Computed values

The reaction La* + 3 Cl* + 2 Hhfac(g) → La vacancy + LaCl(hfac)2(g) + 2 HCl(g) at a top La atom (originally bonded to 8 Cl) on (101̄0) LaCl₃ (lateral cell area of 1.96 nm²) was studied in HSE06-D3(BJ)//r²SCAN+rVV10 (remark: r2SCAN+rVV10 missed its lab check on which materials etch), where its overall energy of reaction per atom etched equals 4.12 eV.